Calculated properties

α-cristobalite SiO2(101) with a single-silanol density of 4.9 nm⁻², band of the Zn-C stretch of CH2 bonded to C and Zn (mixed with the bend of OH bonded to Hf and Si; one mode per cell) at the reacting site after the step Hf-O-H* + ZnEt2 → Hf-O-ZnEt* + C2H6 (earlier: HfCl4 binds at O-H and loses Cl as HCl, then H2O replaces the grafted group's Cl with OH, releasing HCl (three times)), 1.6 nm² cell
functional: r²SCAN+rVV10
remark: not checked against measurements; the product may have lower forms; less sure, as it couples to atoms that were held
surface-normal component of the infrared intensity per cell: 18 km/mol

aqueous-phase scission of the zirconium–oxygen bond in Zr(OH)3-OZr(OH)3 (a molecular model for ZrO2) by HF, no further explicit waters, etchant at 1 mol/L, a path on which the metal first binds the new group
functional: ωB97M-V/SMD//B3LYP-D4
remark: this method missed its lab check; the change with temperature is unreliable; the metal has fewer neighbors than in many solids, so may react far more easily than its film; the metal may hold too few waters; ωB97M-V's barriers on metals are below measured ones; forms with a further bridge, which can be much lower, were left out
Gibbs free energy barrier at 80 °C (largest rise from the reactants or any preceding minimum): 65.4 kJ mol⁻¹
lg(k/s⁻¹) per bond from Eyring theory at 80 °C and c(etchant) = 1 mol/L: 3.2

ALD surface step HCOOH* + F* → HCOO* + HF* on Ir(211) with 12.8 nm⁻² of preadsorbed F, 1.09 nm² cell
functional: harmonic transition-state theory on r²SCAN+rVV10//rev-vdW-DF2
remark: the same calculation in rev-vdW-DF2 missed its lab check on clean surfaces' barriers; the layer rearranges into a higher form than its reference, and a lower one may exist
log10 of the forward rate coefficient in s⁻¹ per surface site at 200 °C, for unit coverages of the reactants: 10.1
log10 of the forward rate coefficient in s⁻¹ per surface site at 300 °C, for unit coverages of the reactants: 10.7
log10 of the forward rate coefficient in s⁻¹ per surface site at 400 °C, for unit coverages of the reactants: 11.1

P replacing one Si atom near the interface of the Si3N4/Si(001) stack after H addition, 1.2 Å into the Si from interface 1
functional: HISS
remark: one site in one model; the same calculation in HSE06 missed its lab check
E(+2/0) − EV, with EV of Si: 0.37 eV

TiSi2 (space group Fddd), free-standing 3.09 nm thick (010) film, with a the shortest axis and c the longest, 45 atomic layers, both faces Si-terminated and cut 0.72 Å above the next Ti layer, 300 K, current along [100], by projection on atomic spheres
functional: DFT-r2SCAN
layer-resolved ballistic conductance fraction (layer 7 from the top, Si plane): 0.5 %
layer-resolved ballistic conductance fraction (layer 8 from the top, Ti plane): 5.0 %
layer-resolved ballistic conductance fraction (layer 9 from the top, Si plane): 0.6 %
layer-resolved ballistic conductance fraction (layer 10 from the top, Si plane): 0.6 %
layer-resolved ballistic conductance fraction (layer 11 from the top, Ti plane): 5.0 %
layer-resolved ballistic conductance fraction (layer 12 from the top, Si plane): 0.5 %

amorphous In-Ga mixed oxide with a molar In-to-Ga ratio of 3:1, In atom (bonded to 7 O; to 6 O without the defect; 2.82 Å from the defect) at interstitial H (charge -1; as a hydroxyl; nearest metals In at 2.5 Å, In at 2.5 Å, In at 2.6 Å, In at 2.8 Å and In at 3.2 Å)
functional: LAK on r²SCAN geometries
remark: such values missed their lab check, which had only other elements; a learned potential made the glass; metals trap two of the electrons, and in HSE06 such forms are almost never as stable as charge +1; includes a lasting rearrangement of the glass; the sign means little, as η is near 1
¹¹⁵In quadrupole coupling C_Q (eQV_zz/h): 120 MHz

Ru(0001), with a quarter layer of O in hcp hollows (2×2), band of the umbrella of CH3 bonded to Al (one mode per cell) at the reacting site after the step AlMe3 → AlMe2* + Me*, 1.0 nm² cell
functional: DFT-PBEsol
remark: such values missed their lab check in r2SCAN+rVV10; the product may have lower forms
band position (harmonic approximation): 1140 cm^-1

monoclinic HfO2 (space group P21/c), complex of niobium replacing hafnium and sulfur replacing oxygen (Nb_{Hf}–S_{O}), charge 0, spin 1/2, on the O site with 3 Hf at a mean 2.08 Å, about C1 symmetry, nucleus: S with 1 Nb at 2.31 Å and 2 Hf at 2.38 to 2.53 Å, part of the defect, 2.31 Å from the atom with the most spin
functional: DFT-HSE06
remark: the isotropic part lacks core polarization
isotropic component of the sulfur-33 hyperfine interaction: -5.96 MHz
b(³³S) [A∥ = a + 2b]: 1.78 MHz

zinc-blende ZnS (space group F-43m), interstitial germanium diffusion, path: the lowest for long-range travel, charge 0
functional: DFT-r2SCAN
remark: a rival form or path lies close; not checked against measurements
volume of migration, defined as +∂Em/∂p: -4.2 Å^3
strain derivative of the migration barrier for biaxial strain in the (001) plane (tensile positive), minimum over orientations: 6 meV/%
dE_m/dε for in-plane biaxial strain, (001) plane (ε > 0 in tension, max. over orientations): 38 meV/%
(∂Em/∂ε)_min over orientations, uniaxial stress along [110], tension positive: -33 meV/%
maximum strain derivative of the migration barrier over orientations, uniaxial stress along [110] (tensile strain positive): 72 meV/%

reaction Si2Cl6* → 2 SiCl3* on Mo/Si-terminated tetragonal MoSi2(110)
functional: optB88-vdW//rev-vdW-DF2
remark: the same calculation in rev-vdW-DF2 missed its lab check; the barrier may be too low, as DFT didn't follow the whole path; it probably has a faster way to split
intrinsic activation energy of the surface step, from the adsorbed reactant: 0.25 eV
TS energy vs. gas-phase reactant: -1.86 eV

zircon-type HfSiO4, complex of a silicon-on-hafnium antisite and the hafnium vacancy (Si_{Hf}–V_{Hf}), charge -1, spin 1/2, about C1 symmetry, nucleus: Hf with 8 O at 2.10 to 2.26 Å, 4.55 Å from the atom with the most spin
functional: DD-PBE0 on HSE06 geometries
remark: the isotropic part lacks core polarization
isotropic hyperfine coupling constant of ¹⁷⁷Hf: -1.31 MHz
¹⁷⁷Hf dipolar HFC A_dip (A∥ = A_iso + 2A_dip): -0.04 MHz

Al1 N1, manganese replacing aluminum (Mn_{Al}), charge -1, spin 5/2, about C3v symmetry, nucleus: Al with 4 N at 1.89 Å, 4.99 Å from the atom with the most spin
functional: r²SCAN on HSE06 geometries
²⁷Al nuclear quadrupole coupling constant (NQCC): 0.64 MHz
N↑ − N↓ in the atom's Voronoi cell: 0.003 electrons

α-Al2O3, complex of carbon replacing oxygen and fluorine replacing oxygen (C_{O}–F_{O}), charge 0, spin 1/2, about C1 symmetry, nucleus: Al with 5 O at 1.88 to 2.06 Å and 1 C at 1.90 Å, 1.9 Å from the atom with the most spin
functional: DD-PBE0 on HSE06 geometries
²⁷Al nuclear quadrupole coupling constant (NQCC): -14.4 MHz
N↑ − N↓ in the atom's Voronoi cell: 0.022 electrons

near-interface N_O in the SiO2/Si3N4 system, 0.3 Å into the amorphous Si3N4 from interface 2, at a site bonded to 2 Si
functional: DFT-HSE06
remark: one site in one model
total spin magnetisation in charge state 0: 1 Bohr magnetons
shortest bond length of the N atom, to Si, charge state 0: 1.687 Å
IAO charge on the nitrogen atom (q = 0): -0.83 e
maximum Hirshfeld spin moment on a single atom (N), charge state 0: 0.69 Bohr magnetons

the reaction iPr-dad* + O* → CH3CH(CH3)NCHCHNC(CH3)CH3* + OH* on Ni(111), iPr-dad: 1,4-diisopropyl-1,4-diazabutadiene
functional: r²SCAN+rVV10//rev-vdW-DF2
remark: not checked against measurements
surface reaction energy ΔE, each adsorbate in its own cell: -0.05 eV

initially clean In0.5Ga0.5As(110) after adsorption of 16.5 Cl atoms per nm², removal of one surface atom as InCl3(g), 1.46 nm² cell
functional: HSE06//r²SCAN+rVV10
remark: not checked against measurements; a rebuilt layer, which a real surface needn't reach; an upper bound; the alloy is an ordered stand-in
ΔE_removal at the most favorable site found, with any ligands drawn from the surface: 0.93 eV